{"compound": "clean Cu(111) surface", "system": "reaction Ta(NMe2)5 → C10H29N5Ta* + H* (by C-H scission; Ta(NMe2)5 = pentakis(dimethylamido)tantalum), 0.88 nm² cell", "method": "r2SCAN+rVV10", "remark": "crowded by its periodic images", "QTAIM charge of the reacting Cu atom at the transition state [e]": 0.05, "QTAIM charge of the reacting C atom at the transition state [e]": 0.57, "QTAIM charge of the reacting H atom at the transition state [e]": -0.25}